{"compound": "amorphous SiO2 with 4.1 OH per nm²", "system": "reaction O-H* + ZnEt2 → O-ZnEt* + C2H6 (ZnEt2 = diethylzinc) at a full inhibitor layer of (dimethylamino)trimethylsilane (bound by SiMe3(NMe2) + H* → SiC3H9* + C2H7N; 2.8 per nm²), less one molecule per cell,, 1.45 nm² cell, gas at 10 Pa", "method": "transition-state theory on ωB97M-V//r2SCAN+rVV10", "remark": "not checked against measurements; one patch of a glass that a learned potential made; the slab has a lower form; with estimated vibrations", "log10 of the net rate per site in s⁻¹, ignoring competing reactions (150 °C)": -3.7, "log10 of the net rate per site in s⁻¹, ignoring competing reactions (250 °C)": -3.2, "log10 of the net rate per site in s⁻¹, ignoring competing reactions (350 °C)": -2.8}
{"compound": "amorphous Si3N4 with 4.3×10¹⁴ cm⁻² NH2 and 4.3×10¹⁴ cm⁻² NH", "system": "reaction [C4H10N]H* + RuO4 → [C4H10N]ORuO2(OH)* at a full inhibitor layer of butylamine (bound by BuNH2 → C4H11N*; 1.7 per nm²), surface cell area 1.16 nm², p = 10 Pa", "method": "transition-state theory on rev-vdW-DF2//r2SCAN+rVV10", "remark": "not checked against measurements; its edge-sharing tetrahedra may be unusually reactive; its electronic state is in doubt; one patch of a glass that a learned potential made; the adsorbed precursor is ionized, so this holds only at about one per cell; the slab has a lower form; with estimated vibrations", "log10 of the net rate per site in s⁻¹, ignoring competing reactions (150 °C)": 1.5, "log10 of the net rate per site in s⁻¹, ignoring competing reactions (250 °C)": 1.8, "log10 of the net rate per site in s⁻¹, ignoring competing reactions (350 °C)": 1.4}